{"compound": "Ag25Bi3O18", "space_group": "P-3", "method": "r2SCAN", "average Bader charge of Ag [e]": 0.51, "average Bader charge of Bi [e]": 2.16, "average Bader charge of O [e]": -1.06}
{"compound": "Mn11Ge8", "space_group": "#62", "method": "r2SCAN", "average Bader charge of Mn [e]": 0.50, "average Bader charge of Ge [e]": -0.69}
{"compound": "Co2SbAs", "space_group": "Pmma", "method": "r2SCAN", "average Bader charge of Co [e]": 0.01, "average Bader charge of Sb [e]": 0.28, "average Bader charge of As [e]": -0.31}
{"compound": "LaYRhIr", "space_group": "#216", "method": "r2SCAN", "average Bader charge of La [e]": 1.36, "average Bader charge of Y [e]": 1.67, "average Bader charge of Rh [e]": -1.25, "average Bader charge of Ir [e]": -1.78}
{"compound": "HfSiAs", "space_group": "P4/nmm", "method": "r2SCAN", "average Bader charge of Hf [e]": 1.65, "average Bader charge of Si [e]": -0.60, "average Bader charge of As [e]": -1.06}
{"compound": "K3TaBr8", "space_group": "#186", "method": "r2SCAN+rVV10", "average Bader charge of K [e]": 0.86, "average Bader charge of Ta [e]": 2.32, "average Bader charge of Br [e]": -0.61}
{"compound": "Ti5NbRh4", "space_group": "#123", "method": "r2SCAN", "average Bader charge of Ti [e]": 1.31, "average Bader charge of Nb [e]": -0.64, "average Bader charge of Rh [e]": -1.48}
{"compound": "SnSbO4", "space_group": "#109", "method": "r2SCAN", "average Bader charge of Sn [e]": 2.53, "average Bader charge of Sb [e]": 2.56, "average Bader charge of O [e]": -1.27}